Nb2CoC2 (P4/mbm, #127) was studied in GGA-PBE, where its magnetic moment per atom equals 0.04 μ_B/atom.
Within PBE+U, SbNi2GaO6 (R3, #146) is found to have a magnetic moment per atom of 0.00 μ_B/atom.
BaVO3 (Pm-3m) was studied in GGA-PBE (remark: doubtful), where its magnetic moment per atom equals 0.05 μ_B/atom.
K2CoF4 (I4/mmm) (on the lattice of K2MnF4) was studied in GGA-PBEsol, where its magnetic moment per atom equals 0.00 μ_B/atom.
RbCo2F6 (Imma) was studied in PBE+U, where its magnetic moment per atom equals 0.11 μ_B/atom.
ordered Ba0.5Sr0.5RuO3 (Imm2, #44) (biaxially strained by -1% in the (001) plane) was studied in WC, where its magnetic moment per atom equals 0.31 μ_B/atom.
Pt3Fe5 (P4mm, #99) (at a pressure of 12 GPa) was studied in LDA, where its magnetic moment per atom equals 1.43 μ_B/atom.
Within GGA-PBE, MnFePdNi5 (Amm2, #38) (biaxially strained by +3% in the (001) plane) is found to have a magnetic moment per atom of 1.23 μ_B/atom.